Simulation summary

r2SCAN meta-GGA predicts that the (313) twin in C54-TiSi2 (with a the shortest axis and c the longest) has a shortest silicon-silicon distance of 2.32 Å, a minimum Si–Ti separation of 2.40 Å and a shortest titanium-titanium distance of 3.01 Å.